Calculated properties

Ti-Ta-Mo-Al compound TiTaMoAl (P4mm), (110)-oriented surface, 4.6-Å-thick slab | hybrid DFT (HSE06) (remark: doubtful: it includes the strain energy of another functional's geometry) | E$_{surf}$ 2.36 J m-2
lanthanum manganese nitride La$_{3}$Mn$_{2}$N$_{5}$ (Immm), (100)-oriented surface, 3.6-Å-thick slab | HISS (remark: not the ground state) | magnetization M 0.80 μ_B/atom
Cu$_{2}$CdSiS$_{2}$Te$_{2}$ (C2), Sb$_\text{Te}$ center, 1 in every 8 substituted | hybrid DFT (HSE06) | computed maximum bandgap in the neighbourhood of the Fermi energy 1.266 eV | computed ε(lowest unoccupied) − ε(highest occupied) 0.000 eV
barium scandium hafnium oxide BaSc$_{2}$HfO$_{6}$ (Pmc2$_{1}$), Vac$_\text{Sc}^{×}$ center, 40-atom supercell | hybrid DFT (HSE06) | computed maximum bandgap in the neighbourhood of the Fermi energy 2.724 eV | computed ε(lowest unoccupied) − ε(highest occupied) 1.414 eV | net spin magnetic moment per cell 3 μ_B | largest local spin magnetic moment μ$_{spin}$ 0.693 μ_B
scandium telluride ScTe$_{3}$ (Cmcm), ultrathin sheet, 1-layer | DFT (LDA) (remark: doubtful: it includes the strain energy of another functional's geometry) | ΔE$_{f}$ -0.72 eV/atom
Ni-Ga-Al compound Ni$_{6}$Ga$_{8}$Al (R$\bar{3}$), Zn$_\text{Ga}$ center (6-fold site), 1 in every 16 substituted | DFT (r2SCAN) | a 6.957 Å | cell length c 14.54 Å | doped-site bond distance d$_{avg}$, averaged over the 6 nearest neighbours 2.437 Å | relative change in volume per atom -0.073 %
La3GaAl4O12 (Cm) | hybrid DFT (HSE06) | crystallographic density D$_{x}$ 4.911 g cm⁻³ | nearest-neighbor distance averaged over all atoms 1.889 Å | a 11.12 Å | unit-cell parameter b 7.395 Å | cell length c 7.238 Å | β (conventional cell) 116.7 degrees
Hf6CN (P-31c), Ti substituting for Hf, 1 in 24 | PET-OMat-S (machine-learned potential) | substitution energy 0.13 eV
Sc-Ir-Ga compound Sc$_{5}$Ir$_{4}$Ga (P4/mmm) | PET-OMAD-S (machine-learned potential) (remark: doubtful: the cell is unstable against strain in DFT) | bulk modulus B$_{0}$ 137 GPa
Pt-Cu compound Pt$_{3}$Cu$_{2}$ (P$\bar{3}$m1), (10$\bar{1}$0)-oriented surface, 9.4-Å-thick slab | BEEF-vdW | work function 5.27 eV
Ti3Si2 (P4/mbm), neutral N interstitial, 30-atom cell | DFT-PBEsol | electronic DOS in a window of about ±0.4 eV centered on the Fermi energy 0.627 states/eV per atom
Zr5Ti4Ir4 (I4/m), (110) surface, 7.5 Å film | HSE12 | computed bandgap 0.00 eV
Mn-Au-Zn compound MnAuZn$_{2}$ (I$\bar{4}$m2) | DFT (r2SCAN) | a 4.053 Å | cell length c 7.326 Å | crystallographic density D$_{x}$ 10.56 g cm⁻³ | nearest-neighbor distance averaged over all atoms 2.731 Å | minimum atomic pair distance r$_{min}$ 2.731 Å
scandium tin oxide Sc$_{3}$SnO (Pm$\bar{3}$m), Vac$_\text{O}^{×}$ center, 35-atom supercell | HSEsol | electronic DOS in a window of about ±0.4 eV centered on the Fermi energy 0.721 states/eV per atom
rhombohedral BiFeO$_{3}$ (R3c), Co$_\text{Fe}$ center, 1 in every 6 substituted | DFT-PBEsol | net spin magnetic moment per cell 0.997 μ_B | largest local spin magnetic moment μ$_{spin}$ 3.601 μ_B
Th-Ir-Al compound ThIrAl (P$\bar{6}$2m), (10$\bar{1}$0)-oriented surface, 18.5-Å-thick slab | hybrid DFT (HSE06) (remark: doubtful: it includes the strain energy of another functional's geometry) | E$_{surf}$ 1.64 J m-2
scandium aluminum nitride Sc$_{2}$AlN$_{3}$ (I4/mmm) | PET-OMat-S+D3(BJ) (machine-learned potential) | average volume per atom 10.4 Å³/atom
LiCu$_{2}$TaSe$_{2}$S$_{2}$ (P2) | DFT-PBEsol | Hill-averaged shear modulus G$_{H}$ 14.04 GPa | Young's modulus (Voigt–Reuss–Hill average) 35.48 GPa | highest Gamma-point phonon wavenumber of the calculated cell 423.5 cm⁻¹ | mixing enthalpy with respect to P$\bar{4}$2m LiCu$_{2}$TaSe$_{4}$ and P$\bar{4}$2m LiCu$_{2}$TaS$_{4}$ -3.596 meV per atom | Poisson's ratio from the Hill-averaged bulk and shear moduli 0.263 | polycrystalline longitudinal sound velocity 3.014 km s⁻¹
cobalt boride CoB (I4$_{1}$/amd), (110)-oriented surface, 4.1-Å-thick slab | DFT (r2SCAN) | E$_{surf}$ 2.25 J m-2
MgCd$_{3}$Zn$_{2}$Te$_{5}$S (Cm) | hybrid DFT (HSE06) | computed bandgap 1.41 eV
ordered Sn$_{0.2}$Ge$_{0.8}$ (C2/m), In$_\text{Sn}$ center, 1 in every 6 substituted | rSCAN | electronic DOS in a window of about ±0.4 eV centered on the Fermi energy 0.100 states/eV per atom
RhTeCl (C2/m), ultrathin sheet, layer count 2 | rVV10 | cleavage energy E$_{cl}$ 0.44 J m-2
ordered ZnSe$_{0.125}$Te$_{0.875}$ (Pmm2), Cu$_\text{Zn}$ center (site 5 of 6), 1 in every 16 substituted | DFT (r2SCAN) | a 4.250 Å | unit-cell parameter b 8.535 Å | cell length c 12.15 Å | doped-site bond distance d$_{avg}$, averaged over the 4 nearest neighbours 2.557 Å | relative change in volume per atom -0.912 %
ordered Hg$_{0.4}$Zn$_{0.6}$Se$_{0.4}$Te$_{0.6}$ (Cm), Hg$_\text{Zn}^{×}$ center (site 3 of 3), 30-site supercell, all Δμ = 0 relative to the elemental phases | r2SCAN+D3(BJ) (remark: doubtful: it includes the strain energy of another functional's geometry) | ΔE$_{f}$ 0.88 eV
titanium molybdenum selenide TiMoSe$_{4}$ (Cm), ultrathin sheet, 1-layer | r2SCAN+D3(BJ)-ATM | ΔE$_{f}$ -0.82 eV/atom
Ta-Ni-Al compound TaNi$_{2}$Al (Fm$\bar{3}$m), (110)-oriented surface, 12.6-Å-thick slab | DFT (r2SCAN) | work function 4.48 eV
lithium rhodium sulfide LiRhS$_{2}$ (P$\bar{3}$m1), (10$\bar{1}$0)-oriented surface, 9.3-Å-thick slab | DFT (r2SCAN) | nearest-neighbor distance averaged over all atoms 2.391 Å | z$_{max}$ − z$_{min}$ of the slab's atomic positions 7.988 Å | minimum atomic pair distance r$_{min}$ 2.265 Å
KGdS2 (R-3m), (11-20) surface, 4.0 Å film | DFT-PBEsol | nearest-neighbor distance averaged over all atoms 2.720 Å | z$_{max}$ − z$_{min}$ of the slab's atomic positions 2.268 Å | minimum atomic pair distance r$_{min}$ 2.579 Å
Cs2PdHgCl6 (I4/mmm), (100) surface, 7.4 Å film | hybrid DFT (HSE06) | E$_{vac}$ − E$_{CBM}$ 3.68 eV
Ru-Ir-Ni-Al compound RuIr$_{2}$NiAl$_{4}$ (P4mm), Cu$_\text{Ir}$ center (14-fold site), 1 in every 8 substituted | DFT-PBEsol | substitution energy 1.60 eV
potassium scandium selenide KScSe$_{2}$ (R3m), (11$\bar{2}$0)-oriented surface, 9.8-Å-thick slab | PET-MAD-S 1.6 (machine-learned potential) | E$_{surf}$ 0.57 J m-2
CaYSeS (11$\bar{2}$0) surface (R3m), 5.9-Å-thick slab | HISS | work function 2.24 eV